Simulation summary

1. MeNH2 adsorbed on α-quartz SiO2(0001) with 9.7 geminal silanols per nm², coverage 0.70 per nm², intact: r²SCAN+rVV10 shortest hydrogen bond (O-H···N, from the surface's H to the acceptor) 1.49 Å, largest change in C-N bond length on adsorption 0.007 Å, largest change in C-H bond length on adsorption -0.006 Å, largest change in N-H bond length on adsorption 0.006 Å